First-principles data

B3P2Sb (Imm2) | PBEsol | lattice constant a: 3.347 Å | lattice constant b: 10.05 Å | lattice constant c: 4.761 Å | density: 4.480 g/cm³ | mean distance to the nearest neighbour: 1.994 Å
InGa5Sb6 (R3), -2% biaxial strain in the (0001) plane | r2SCAN | strain normal to the (0001) plane: 0.768 %
Zn2SeTe (P3m1) | MACE-MPA-0+D3(BJ) (machine-learned potential) | bulk modulus: 54 GPa
CsRbLi4AsP (Pmm2) | r2SCAN | lowest optical phonon at the zone centre (negative if imaginary): 38.15 cm⁻¹